Simulation summary

Sb atom occupying an Ni site in amorphous Ni50Zr50, averaged over sites by RPBE on r2SCAN geometries (remark: not checked against measurements; a learned potential made the glass; only 1 site gave a value; sites were chosen for an easy hop of the host's atom) → E_b(solute–V_Ni), neighbouring pair, positive for attraction -0.02 eV, vacancy-mediated migration barrier into an adjacent Ni vacancy 0.59 eV
a-Ta2O5 functionalized with OH at 4.7 groups/nm², C atom (bonded to 2 H, O and C) of intact adsorbed EtOH, adsorbed at an areal density of 0.79/nm² by r2SCAN ΔSCF on r2SCAN+rVV10 geometries (remark: its lab check passed, but had no case like this; one small patch, and a learned potential made the glass; the surface is metastable, as it has a lower form) → C 1s BE (vs. E_vac of the adsorbate-free surface, one-point calibration to experiment) 291.37 eV